Calculated properties

Sn on Ga's site next to a vacancy of Ga in wurtzite GaN (P63mc) (net spin 3 μB at charge +1 and 2 μB at charge 0) was studied in HISS (remark: the spin is unsure; such values missed their lab check), where its vertical emission energy for radiative electron capture at charge state +1 equals 1.97 eV, its vertical photoionization energy for electron emission from charge state 0 equals 3.45 eV, its vertical emission energy for radiative hole capture at charge state 0 equals 0.61 eV and its E_opt (vertical), hole photoionization to the valence band from charge +1 equals 2.09 eV.
The F–H complex (F_O–H_i) in m-HfO2 (O site with 3 Hf ligands, mean bond length 2.08 Å, net spin moment 0 μB when the charge is 0 and 1 μB when it is -1) was studied in HSE (remark: one charge is never the lowest (negative U); the host also self-traps holes; such energies were too low in their lab check), where its vertical emission energy for radiative hole capture at charge state -1 equals 4.63 eV.
Within r²SCAN, C at an interstitial site in β-Si3N4 (μ_tot(q = -1) = 1 μB, μ_tot(q = -2) = 0 μB, q = -1 in a metastable atomic configuration) (remark: such energies were too low in their lab check) is found to have a vertical emission energy for radiative electron capture at charge state -1 of 1.28 eV, a vertical photoionization energy for electron emission from charge state -2 of 3.92 eV, a vertical emission energy for radiative hole capture at charge state -2 of 1.07 eV and an E_opt (vertical), hole photoionization to the valence band from charge -1 of 3.71 eV.
Within r²SCAN, a substitutional Os impurity at the Zr site in monoclinic ZrO2 (total magnetic moment 2 μB for q = 0 and 1 μB for q = -1) (remark: such energies were too low in their lab check) is found to have a vertical emission energy for radiative electron capture at charge state 0 of 0.55 eV and a vertical photoionization energy for electron emission from charge state -1 of 2.02 eV.
Interstitial As in diamond cubic Si (Fd-3m) (net spin 0 μB at charge +3 and 1 μB at charge +2) was studied in HISS (remark: the same atoms are lower as another defect; it has rearranged away from the named sites; one charge is never the lowest (negative U); such values missed their lab check), where its vertical emission energy for radiative electron capture at charge state +3 equals 0.75 eV and its E_opt (vertical), hole photoionization to the valence band from charge +3 equals 0.67 eV.
A substitutional Mg impurity at the Hf site in HfZrO4 (Pc, #7) (total magnetic moment 1 μB for q = -1 and 0 μB for q = -2) was studied in HISS (remark: one charge is never the lowest (negative U); the host also self-traps holes; such values missed their lab check), where its vertical emission energy for radiative hole capture at charge state -2 equals 0.15 eV and its E_opt (vertical), hole photoionization to the valence band from charge -1 equals 3.25 eV.
A substitutional Ga impurity at the P site in InP (total magnetic moment 2 μB for q = 0 and 1 μB for q = -1) was studied in r²SCAN (remark: the spin is unsure; such energies were too low in their lab check), where its vertical emission energy for radiative electron capture at charge state 0 equals 0.23 eV, its vertical photoionization energy for electron emission from charge state -1 equals 0.66 eV, its vertical emission energy for radiative hole capture at charge state -1 equals 0.37 eV and its E_opt (vertical), hole photoionization to the valence band from charge 0 equals 0.80 eV.
Re on Si's site in alpha-quartz SiO2 (P3221) (net spin 1 μB at charge +2 and 2 μB at charge +1) was studied in r²SCAN (remark: such energies were too low in their lab check), where its vertical emission energy for radiative electron capture at charge state +2 equals 4.46 eV and its E_opt (vertical), hole photoionization to the valence band from charge +2 equals 2.15 eV.